CaPt3Si2 (C2/m), (201) surface by r2SCAN → electron work function 3.63 eV
MgPtBi(110) surface (F-43m, cubic) by r2SCAN → electron work function 4.28 eV
Ca3Cu2Al7(0001) surface (R-3m, rhombohedral) by r2SCAN → electron work function 2.91 eV
LiTi2Ir3(11-20) surface (P-3m1, trigonal) by r2SCAN → electron work function 4.62 eV
CeCu4Ga(041) surface (Cmmm, orthorhombic) by r2SCAN → electron work function 3.51 eV
lutetium dodecaboride(110) surface (Fm-3m, cubic) by r²SCAN+rVV10 → electron work function 3.77 eV [experiment: LuB12 (phase not stated): work function 4.3 eV (compact sample, effective value at 1900 K, thermionic emission)]
NiCuBi2(11-21) surface (P-3m1, trigonal), no spin by r2SCAN → electron work function 4.33 eV
HfZrO(10-2) surface (P21/c, monoclinic) by r2SCAN → electron work function 3.61 eV
MnNi4Zn3(01-15) surface (R-3m, rhombohedral) by r2SCAN → electron work function 4.34 eV
ZrN (P63/mmc), (10-12) surface by r2SCAN → electron work function 3.55 eV [experiment: ZrN (Fm-3m): work function 3.9 eV]
NbRu (P4/mmm), (112) surface by r2SCAN → electron work function 3.90 eV
Nb4WSi3 (I4/mcm), (100) surface by r2SCAN → electron work function 4.24 eV
Hf3S(023) surface (Cmcm, orthorhombic) by r2SCAN → electron work function 4.06 eV
Ho5AsS4 (Immm), (010) surface by r2SCAN → electron work function 2.39 eV
Y2AuSn(110) surface (Amm2, orthorhombic) by r2SCAN → electron work function 3.61 eV
Ti5Sn3 (Pnma), (010) surface by r²SCAN+rVV10 → electron work function 4.68 eV
NaZnGe(011) surface (P21/c, monoclinic) by r2SCAN → electron work function 2.46 eV
BaPdBi(11-21) surface (P-6m2, hexagonal) by r2SCAN → electron work function 3.29 eV
Mg3In (R-3m), (10-11) surface by r²SCAN+rVV10 → electron work function 3.89 eV
Eu3HgO (Pm-3m), (211) surface by r²SCAN+rVV10 → electron work function 2.59 eV
Ba2RhCu(0001) surface (P63/mmc, hexagonal) by r²SCAN+rVV10 → electron work function 2.61 eV
Heusler ScPd2In(211) surface (Fm-3m, cubic) by r2SCAN → electron work function 3.84 eV
SrPtSi2(001) surface (Cmcm, orthorhombic) by r²SCAN+rVV10 → electron work function 3.75 eV
Ti2HgN(10-10) surface (P63/mmc, hexagonal) by r2SCAN → electron work function 4.01 eV
AuRhTe4 (C2/m), (100) surface by r²SCAN+rVV10 → electron work function 5.09 eV
NbMoN2(012) surface (Pmmn, orthorhombic) by r2SCAN → electron work function 4.21 eV
ErRhGe(201) surface (Pnma, orthorhombic) by r2SCAN → electron work function 3.67 eV
HfTi2C2(01-18) surface (R-3m, rhombohedral) by PBEsol → electron work function 3.59 eV
Mg2Rh3Al(100) surface (Cmmm, orthorhombic) by r2SCAN → electron work function 4.44 eV
LaMg3(331) surface (Fm-3m, cubic) by r²SCAN+rVV10 → electron work function 3.18 eV
CePdAs (P63/mmc), (10-12) surface by r²SCAN+rVV10 → electron work function 3.47 eV
Cu2GaTe3(010) surface (Cc, monoclinic) by r²SCAN+rVV10 → electron work function 5.30 eV